{"compound": "YFeGa", "space_group": "P4/nmm", "system": "-1% biaxial strain in the (110) plane", "method": "PET-OMAD-S (machine-learned potential)", "E_strain [meV per atom]": 2.062, "average in-plane stress (tensile positive) [GPa]": -1.834}
{"compound": "W4Mo3", "space_group": "I4/mmm", "system": "-1% uniaxial strain along [110]", "method": "DFT-PBEsol", "remark": "doubtful", "density of states within about 0.2 eV of the Fermi energy [states/eV per atom]": 0.487}
{"compound": "C5H9Cl4Hg2NO2", "space_group": "P1", "method": "HSE06+D3", "computed min. direct gap [eV]": 4.661}
{"compound": "YFeIrSi2", "space_group": "I-4m2", "system": "-1% biaxial strain in the (001) plane", "method": "PBEsol+DMFT", "computed band-gap energy [eV]": 0.0}
{"compound": "Ca3SeO6", "space_group": "R-3", "method": "DFT-PBEsol", "ΔE_f [eV atom⁻¹]": -2.2}
{"compound": "Zr2VAg", "space_group": "P4/mmm", "method": "MACE-MPA-0 (machine-learned potential)", "remark": "without LO-TO splitting", "highest optical phonon frequency at Γ [cm-1]": 177}
{"compound": "Ba3Ti2O7", "space_group": "Imm2", "system": "-1% biaxial strain in the (010) plane", "method": "SG4", "V/N [Å³/atom]": 14}
{"compound": "LaInHgS3", "space_group": "Cmcm", "system": "+1% uniaxial strain along [100]", "method": "DFT-HSE06", "computed band-gap energy [eV]": 1.3}